Calculated properties

HSE06 hybrid DFT gives cubic Cu6TaNbSe8 [F-43m, #216] an electronic dielectric constant of 6.09, an index of refraction (n) of 2.47, a linear birefringence of 0.000, an optical reflectivity at photon energies below Eg of 0.179 and an electronic polarizability volume of 54.6 Å³ per formula unit.
r2SCAN meta-GGA gives CuBe2GaSe4 [I-42m] an average volume per atom of 19.4 Å³/atom.